Simulation summary

Within HSE06+SOC, the GaP0.3125Sb0.6875/Zn0.5Cd0.125Mg0.375Se heterojunction (substrate: InP(110)) (remark: this method failed a lab check: barrier for electrons) is found to have a conduction band offset ΔEc (positive if lower in GaP0.3125Sb0.6875) of -0.287 eV.
the In0.4375Al0.5625P/In0.25Ga0.75As0.4375P0.5625 heterojunction (substrate: GaAs(001)) was studied in HSE06+SOC, where its conduction band offset ΔEc (positive if lower in In0.4375Al0.5625P) equals -0.089 eV.
AlAs0.8125Sb0.1875/Al0.25Ga0.75As0.8125Sb0.1875 on AlAs0.8125Sb0.1875(001) was studied in HSE06+SOC, where its conduction band offset ΔEc (positive if lower in AlAs0.8125Sb0.1875) equals -0.063 eV.
Within HSE06+SOC, the MgS/In0.5Al0.5P heterojunction (substrate: Ge(110)) (remark: this method failed a lab check: barrier for electrons) is found to have a conduction band offset ΔEc (positive if lower in MgS) of -0.283 eV.
Within HSE06+SOC, InP0.6875Sb0.3125/In0.6875Ga0.3125As on InAs(001) is found to have a conduction band offset ΔEc (positive if lower in InP0.6875Sb0.3125) of -0.424 eV and a theoretical band gap Eg of InP0.6875Sb0.3125 of 0.602 eV.
Within HSE06+SOC, the MgS/ZnS0.6875Te0.3125 heterojunction (substrate: GaAs(001)) (remark: the hole barrier from the first layer into the second missed its lab check) is found to have a conduction band offset ΔEc (positive if lower in MgS) of -0.381 eV.
Al0.6875Ga0.3125N/In0.25Al0.75N on GaN(0001) was studied in HSE06+SOC (remark: the electron barrier from the first layer into the second missed its lab check), where its conduction band offset ΔEc (positive if lower in Al0.6875Ga0.3125N) equals -0.796 eV.
Within HSE06+SOC, In0.4375Al0.4375Ga0.125P0.625Sb0.375/In0.125Al0.875P0.5625Sb0.4375 on InP(001) (remark: the electron barrier from the first layer into the second and hole barrier from the first layer into the second missed their lab checks) is found to have a conduction band offset ΔEc (positive if lower in In0.4375Al0.4375Ga0.125P0.625Sb0.375) of -0.140 eV.
Al0.75Ga0.25P0.75Sb0.25/GaAs on GaAs(001) was studied in HSE06+SOC (remark: the electron barrier from the first layer into the second and hole barrier from the first layer into the second missed their lab checks), where its conduction band offset ΔEc (positive if lower in Al0.75Ga0.25P0.75Sb0.25) equals -0.033 eV.
InAs0.6875Sb0.3125/GaAs0.1875Sb0.8125 on GaSb(001) was studied in HSE06+SOC, where its conduction band offset ΔEc (positive if lower in InAs0.6875Sb0.3125) equals 0.485 eV, its valence band offset ΔEv (positive if lower in GaAs0.1875Sb0.8125) equals -0.208 eV and its theoretical band gap Eg of InAs0.6875Sb0.3125 equals 0.097 eV.
Within HSE06+SOC, the AlAs0.0625P0.4375Sb0.5/InP heterojunction (substrate: InP(001)) (remark: the electron barrier from the first layer into the second and hole barrier from the first layer into the second missed their lab checks) is found to have a conduction band offset ΔEc (positive if lower in AlAs0.0625P0.4375Sb0.5) of -0.445 eV.
the In0.4375Al0.5625P/Hg0.0625Zn0.9375S0.6875Te0.3125 heterojunction (substrate: GaAs(110)) was studied in HSE06+SOC (remark: this method failed a lab check: barrier for electrons), where its conduction band offset ΔEc (positive if lower in In0.4375Al0.5625P) equals -0.201 eV.